Compound & Case & Functional & Remark & Core-level Ru 3d5/2 binding-energy shift (relative to the substrate's own line) [eV] \\
\hline
bare RuAl(110) & surface Ru atom (bonded to 6 Al and 4 Ru, and to 2 C and Co of the adsorbate; 0.3 Å above the adsorbate-free surface's top heavy atom) beside reacted CoCp2 (split into C10H8Co (on Ru) and 2 × H (on Ru)), coverage 1.00 per nm² & PBEsol ΔSCF on r2SCAN+rVV10 geometries & its lab check passed, but had no case like this; other products may be lower & 0.47 \\